DFT results

Task: estimate the PBEsol (partly with r2SCAN force constants) + T-matrix and Boltzmann transport result for a substitutional Sn impurity at the Al site in alpha-Al₂O₃ (charge state -1, free-carrier scattering neglected, defect concentration 1 × 10²⁰ cm⁻³) (remark: the same calculation in r2SCAN missed its lab check on dopants that give free carriers; the defect's scattering is probably a little low).
Answer: ⟨τph-def⁻¹⟩ at 2 THz 3.0 ns⁻¹, ⟨τph-def⁻¹⟩ at 3 THz 89 ns⁻¹, ⟨τph-def⁻¹⟩ at 4 THz 370 ns⁻¹, ⟨τph-def⁻¹⟩ at 6 THz 110 ns⁻¹, ⟨τph-def⁻¹⟩ at 8 THz 160 ns⁻¹ and ⟨τph-def⁻¹⟩ at 12 THz 230 ns⁻¹